TiO<sub>2</sub> (structure type: anatase), C2/m film, (101) orientation, biaxial strain of +2%, with a, b, c as in ideal anatase / DFT (PBEsol) (remark: the same calculation in r2SCAN+rVV10 missed its lab check; r2SCAN+rVV10 missed a lab check of how strain shifts anatase's soft mode) / soft-mode frequency along a 255 cm-1 / soft-mode frequency along b 169 cm-1 / soft-mode frequency along c 314 cm-1 / soft-mode share of the ionic permittivity along a 0.77 / soft-mode share of the ionic permittivity along b 0.94 / soft-mode share of the ionic permittivity along c 0.98
CaHfO<sub>3</sub> crystallized in a perovskite lattice, (001)-oriented film under 0% biaxial strain, Pnma phase, pseudocubic axes with a ≤ b / r2SCAN+rVV10 (remark: this method missed its lab check; functionals give different space groups; r2SCAN+rVV10 missed a lab check of how strain shifts anatase's soft mode) / soft-mode frequency along a 191 cm-1 / soft-mode frequency along b 91 cm-1 / soft-mode frequency along c 191 cm-1 / soft-mode share of the ionic permittivity along a 0.25 / soft-mode share of the ionic permittivity along b 0.22 / soft-mode share of the ionic permittivity along c 0.25
anatase-type TiO<sub>2</sub> doped with 1 Ti-site Al and 1 O-site F per 8 formula units, configuration: lowest energy found, stress: zero, space group: Cm, axes: ideal anatase with a ≤ b / r2SCAN+rVV10 (remark: this method missed its lab check) / soft-mode frequency along a 157 cm-1 / soft-mode frequency along b 196 cm-1 / soft-mode frequency along c 247 cm-1 / soft-mode share of the ionic permittivity along a 0.18 / soft-mode share of the ionic permittivity along b 0.14 / soft-mode share of the ionic permittivity along c 0.16
rutile TiO<sub>2</sub>/HfO<sub>2</sub> (001) superlattice, 3/3 cation-layer repeat, stress σ = 0, SG Pm, ideal rutile axes, a ≤ b / DFT (PBEsol) (remark: the same calculation in r2SCAN+rVV10 missed its lab check; functionals give different space groups; the cell is polar, so this may be a frozen ferroelectric's response; undoped rutile TiO2 comes out much too soft) / soft-mode frequency along a 72 cm-1 / soft-mode frequency along b 82 cm-1 / soft-mode frequency along c 90 cm-1 / soft-mode share of the ionic permittivity along a 0.20 / soft-mode share of the ionic permittivity along b 0.15 / soft-mode share of the ionic permittivity along c 0.20
perovskite SrTiO<sub>3</sub>/SrZrO<sub>3</sub> (110) superlattice, repeat unit of 1 then 1 cation layers, unstressed, symmetry P21, pseudocubic cell with b ≥ a / DFT (LDA) (remark: the same calculation in r2SCAN+rVV10 missed its lab check; the cell is polar, so this may be a frozen ferroelectric's response; omits the quantum motion that keeps real SrTiO3 non-polar) / soft-mode frequency along a 100 cm-1 / soft-mode frequency along b 143 cm-1 / soft-mode frequency along c 147 cm-1 / soft-mode share of the ionic permittivity along a 0.17 / soft-mode share of the ionic permittivity along b 0.14 / soft-mode share of the ionic permittivity along c 0.25
perovskite SrHfO3 with 6 Ba for Sr in 8 formula units, one quasi-random cell, stress-free, space group P2/m, pseudocubic axes a ≤ b ≤ c / DFT (PBEsol) (remark: the same calculation in r2SCAN+rVV10 missed its lab check; its symmetry isn't settled) / soft-mode frequency along a 76 cm-1 / soft-mode frequency along b 68 cm-1 / soft-mode frequency along c 118 cm-1 / soft-mode share of the ionic permittivity along a 0.21 / soft-mode share of the ionic permittivity along b 0.23 / soft-mode share of the ionic permittivity along c 0.24
Ruddlesden-Popper Sr2TiO4 with 2 K for Sr and 2 Ta for Ti in 4 formula units, lowest arrangement found, stress-free, space group Cm, the ideal Ruddlesden-Popper cell's axes a ≤ b / DFT (PBEsol) (remark: the same calculation in r2SCAN+rVV10 missed its lab check; functionals disagree on whether it's polar; the cell is polar, so this may be a frozen ferroelectric's response; its symmetry isn't settled) / soft-mode frequency along a 33 cm-1 / soft-mode frequency along b 33 cm-1 / soft-mode frequency along c 113 cm-1 / soft-mode share of the ionic permittivity along a 0.63 / soft-mode share of the ionic permittivity along b 0.63 / soft-mode share of the ionic permittivity along c 0.21
TiO<sub>2</sub>:Al (rutile, 2 Al_Ti + 1 V_O in 16 f.u.), lowest arrangement found, (100) film at -2% biaxial strain, space group Cm, the ideal rutile cell's axes / r2SCAN+rVV10 (remark: this method missed its lab check; the rutile cell can't hold a distortion that may lower it; r2SCAN+rVV10 missed a lab check of how strain shifts anatase's soft mode; undoped rutile TiO2 comes out much too soft) / soft-mode frequency along a 90 cm-1 / soft-mode frequency along b 90 cm-1 / soft-mode frequency along c 88 cm-1 / soft-mode share of the ionic permittivity along a 0.41 / soft-mode share of the ionic permittivity along b 0.34 / soft-mode share of the ionic permittivity along c 0.29
perovskite (SrTiO<sub>3</sub>)_4 containing 1 Ti-site Ga and 1 O-site F, configuration: lowest-energy found, stress: none, space group: Pm, axes: pseudocubic (a ≤ b ≤ c) / r2SCAN+rVV10 (remark: this method missed its lab check; the cell is polar, so this may be a frozen ferroelectric's response; omits the quantum motion that keeps real SrTiO3 non-polar) / soft-mode frequency along a 131 cm-1 / soft-mode frequency along b 133 cm-1 / soft-mode frequency along c 125 cm-1 / soft-mode share of the ionic permittivity along a 0.57 / soft-mode share of the ionic permittivity along b 0.40 / soft-mode share of the ionic permittivity along c 0.55
TiO<sub>2</sub>:Zr (rutile, 5 Zr_Ti in 8 f.u.), one SQS supercell, lattice relaxed at 0 GPa, space group Imm2, axes as in ideal rutile with a ≤ b / DFT (PBEsol) (remark: the same calculation in r2SCAN+rVV10 missed its lab check; the cell is polar, so this may be a frozen ferroelectric's response; undoped rutile TiO2 comes out much too soft) / soft-mode frequency along a 166 cm-1 / soft-mode frequency along b 166 cm-1 / soft-mode frequency along c 173 cm-1 / soft-mode share of the ionic permittivity along a 0.44 / soft-mode share of the ionic permittivity along b 0.44 / soft-mode share of the ionic permittivity along c 0.25
rutile TiO2 with 2 Al for Ti and 1 O vacancy in 16 formula units, lowest arrangement found, (101) film strained 50% of the way to the lattice of IrO2, space group Cm, the ideal rutile cell's axes / r2SCAN+rVV10 (remark: this method missed its lab check; the rutile cell can't hold a distortion that may lower it; functionals give different space groups; for one orientation of the dopants; the cell is polar, so this may be a frozen ferroelectric's response; r2SCAN+rVV10 missed a lab check of how strain shifts anatase's soft mode; undoped rutile TiO2 comes out much too soft) / soft-mode frequency along a 82 cm-1 / soft-mode frequency along b 82 cm-1 / soft-mode frequency along c 39 cm-1 / soft-mode share of the ionic permittivity along a 0.45 / soft-mode share of the ionic permittivity along b 0.42 / soft-mode share of the ionic permittivity along c 0.79
TiO<sub>2</sub>:Ge (rutile, 1 Ge_Ti in 8 f.u.), (110) epi layer, fully strained to RuO<sub>2</sub>, sp. gr. Cm, ideal rutile cell setting, a ≤ b / DFT (LDA) (remark: the same calculation in r2SCAN+rVV10 missed its lab check; for one orientation of the dopants; the cell is polar, so this may be a frozen ferroelectric's response; r2SCAN+rVV10 missed a lab check of how strain shifts anatase's soft mode; undoped rutile TiO2 comes out much too soft) / soft-mode frequency along a 36 cm-1 / soft-mode frequency along b 36 cm-1 / soft-mode frequency along c 78 cm-1 / soft-mode share of the ionic permittivity along a 0.15 / soft-mode share of the ionic permittivity along b 0.15 / soft-mode share of the ionic permittivity along c 0.55
perovskite-phase CaTiO<sub>3</sub> with Hf occupying 1 of the Ti sites in 8 formula units, stress-free, space group P1, pseudocubic axes a ≤ b ≤ c / DFT (PBEsol) (remark: the same calculation in r2SCAN+rVV10 missed its lab check; functionals disagree on how polar it is; the cell is polar, so this may be a frozen ferroelectric's response) / soft-mode frequency along a 79 cm-1 / soft-mode frequency along b 83 cm-1 / soft-mode frequency along c 79 cm-1 / soft-mode share of the ionic permittivity along a 0.12 / soft-mode share of the ionic permittivity along b 0.33 / soft-mode share of the ionic permittivity along c 0.35
TiO<sub>2</sub>:Mg (rutile, 1 Mg_Ti + 1 V_O in 8 f.u.), lowest-energy config. found, fully strained (101) epi film on MoO<sub>2</sub>, SG P1, ideal rutile a, b, c axes / r2SCAN+rVV10 (remark: this method missed its lab check; for one orientation of the dopants; the cell is polar, so this may be a frozen ferroelectric's response; r2SCAN+rVV10 missed a lab check of how strain shifts anatase's soft mode; undoped rutile TiO2 comes out much too soft) / soft-mode frequency along a 76 cm-1 / soft-mode frequency along b 86 cm-1 / soft-mode frequency along c 76 cm-1 / soft-mode share of the ionic permittivity along a 0.28 / soft-mode share of the ionic permittivity along b 0.16 / soft-mode share of the ionic permittivity along c 0.14
perovskite BaTiO3 with 1 Ca for Ba in 8 formula units, stress-free, space group R3m, pseudocubic axes a ≤ b ≤ c / r2SCAN+rVV10 (remark: this method missed its lab check; functionals give different space groups; the cell is polar, so this may be a frozen ferroelectric's response) / soft-mode frequency along a 77 cm-1 / soft-mode frequency along b 77 cm-1 / soft-mode frequency along c 77 cm-1 / soft-mode share of the ionic permittivity along a 0.28 / soft-mode share of the ionic permittivity along b 0.28 / soft-mode share of the ionic permittivity along c 0.28
TiO<sub>2</sub>:Hf (rutile, 1 Hf_Ti in 8 f.u.), stress-free, space group C2/m, the ideal rutile cell's axes a ≤ b / DFT (PBEsol) (remark: the same calculation in r2SCAN+rVV10 missed its lab check; undoped rutile TiO2 comes out much too soft) / soft-mode frequency along a 43 cm-1 / soft-mode frequency along b 43 cm-1 / soft-mode frequency along c 68 cm-1 / soft-mode share of the ionic permittivity along a 0.20 / soft-mode share of the ionic permittivity along b 0.20 / soft-mode share of the ionic permittivity along c 0.63
perovskite SrTiO<sub>3</sub> supercell of 4 formula units with 1 Sr replaced by La and another 1 by Na, most favorable arrangement found, cell and ions relaxed, space group P1, referred to pseudo-cubic axes a ≤ b ≤ c / DFT (PBEsol) (remark: the same calculation in r2SCAN+rVV10 missed its lab check; functionals disagree on how polar it is; the soft mode is very sensitive to the pseudopotentials; the cell is polar, so this may be a frozen ferroelectric's response; omits the quantum motion that keeps real SrTiO3 non-polar) / soft-mode frequency along a 53 cm-1 / soft-mode frequency along b 34 cm-1 / soft-mode frequency along c 53 cm-1 / soft-mode share of the ionic permittivity along a 0.15 / soft-mode share of the ionic permittivity along b 0.82 / soft-mode share of the ionic permittivity along c 0.19
Ruddlesden-Popper Sr<sub>4</sub>Ti<sub>3</sub>O<sub>10</sub> with 1 Ti replaced by Zr per 2 formula units, C2/m space group, no applied stress, a ≤ b in the frame of the ideal RP cell / r2SCAN+rVV10 (remark: this method missed its lab check) / soft-mode frequency along a 82 cm-1 / soft-mode frequency along b 83 cm-1 / soft-mode frequency along c 126 cm-1 / soft-mode share of the ionic permittivity along a 0.26 / soft-mode share of the ionic permittivity along b 0.24 / soft-mode share of the ionic permittivity along c 0.15
perovskite-phase BaTiO<sub>3</sub> with Hf occupying 1 of the Ti sites in 8 formula units, equilibrium R3m lattice, pseudocubic axes a, b, c from shortest to longest / DFT (PBEsol) (remark: the same calculation in r2SCAN+rVV10 missed its lab check; the cell is polar, so this may be a frozen ferroelectric's response) / soft-mode frequency along a 160 cm-1 / soft-mode frequency along b 160 cm-1 / soft-mode frequency along c 160 cm-1 / soft-mode share of the ionic permittivity along a 0.23 / soft-mode share of the ionic permittivity along b 0.23 / soft-mode share of the ionic permittivity along c 0.23
a (111) superlattice of perovskite SrTiO3 and BaTiO3, 2 and 2 cation planes in turn, stress-free, space group Cm, pseudocubic axes a ≤ b ≤ c / DFT (LDA) (remark: the same calculation in r2SCAN+rVV10 missed its lab check; the cell is polar, so this may be a frozen ferroelectric's response; omits the quantum motion that keeps real SrTiO3 non-polar) / soft-mode frequency along a 80 cm-1 / soft-mode frequency along b 80 cm-1 / soft-mode frequency along c 94 cm-1 / soft-mode share of the ionic permittivity along a 0.49 / soft-mode share of the ionic permittivity along b 0.49 / soft-mode share of the ionic permittivity along c 0.39
a (001) superlattice of rutile TiO2 and SiO2, 2 and 2 cation planes in turn, stress-free, space group P-421m, the ideal rutile cell's axes a ≤ b / r2SCAN+rVV10 (remark: this method missed its lab check; functionals disagree on whether it's polar; undoped rutile TiO2 comes out much too soft) / soft-mode frequency along a 68 cm-1 / soft-mode frequency along b 68 cm-1 / soft-mode frequency along c 391 cm-1 / soft-mode share of the ionic permittivity along a 0.94 / soft-mode share of the ionic permittivity along b 0.94 / soft-mode share of the ionic permittivity along c 0.88
perovskite SrHfO<sub>3</sub> with 2 substitutional Nb_Hf and 1 V_Sr in 8 formula units, most favorable arrangement found, cell and ions relaxed, space group P1, referred to pseudo-cubic axes a ≤ b ≤ c / r2SCAN+rVV10 (remark: this method missed its lab check; the cell is polar, so this may be a frozen ferroelectric's response) / soft-mode frequency along a 176 cm-1 / soft-mode frequency along b 208 cm-1 / soft-mode frequency along c 178 cm-1 / soft-mode share of the ionic permittivity along a 0.10 / soft-mode share of the ionic permittivity along b 0.10 / soft-mode share of the ionic permittivity along c 0.11
rutile TiO2 with 2 Al for Ti and 1 O vacancy in 8 formula units, lowest arrangement found, (001) film clamped to the lattice of RuO2, space group Cm, the ideal rutile cell's axes a ≤ b / DFT (PBEsol) (remark: the same calculation in r2SCAN+rVV10 missed its lab check; r2SCAN+rVV10 missed a lab check of how strain shifts anatase's soft mode; undoped rutile TiO2 comes out much too soft) / soft-mode frequency along a 264 cm-1 / soft-mode frequency along b 264 cm-1 / soft-mode frequency along c 123 cm-1 / soft-mode share of the ionic permittivity along a 0.12 / soft-mode share of the ionic permittivity along b 0.12 / soft-mode share of the ionic permittivity along c 0.19
NaCl-type MgO–BeO superlattice with (111) orientation, repeat unit of 2 then 1 cation planes, zero applied stress, P1 symmetry, axes a ≤ b ≤ c of the pseudocubic cell / DFT (PBEsol) (remark: the same calculation in r2SCAN+rVV10 missed its lab check; the rock-salt cell is probably only metastable; the rock-salt cell is far from its ideal form; functionals give different space groups) / soft-mode frequency along a 390 cm-1 / soft-mode frequency along b 309 cm-1 / soft-mode frequency along c 401 cm-1 / soft-mode share of the ionic permittivity along a 0.20 / soft-mode share of the ionic permittivity along b 0.11 / soft-mode share of the ionic permittivity along c 0.16